Q: What does r2SCAN+rVV10 give for ZrYTe4 in P2/m?
A: The interband imaginary permittivity ε″ at 3 eV is 5.2 and the interband imaginary permittivity ε″ at 5 eV is 7.6.